Calculated properties

[r2SCAN + SOC] Sr₂CaV₂O₈ (R3̄m), p-type conduction: thermopower at 600 K for a doping level of 1e+18 cm⁻³ = 822 μV K⁻¹, thermopower at 600 K for a doping level of 1e+19 cm⁻³ = 624 μV K⁻¹, thermopower at 600 K for a doping level of 1e+20 cm⁻³ = 426 μV K⁻¹, thermopower at 600 K for a doping level of 1e+21 cm⁻³ = 229 μV K⁻¹
[r2SCAN] Ba₃Sc₄O₉ (R3̄) (remark: without LO-TO splitting): highest-frequency Γ mode without LO–TO splitting = 725 cm^-1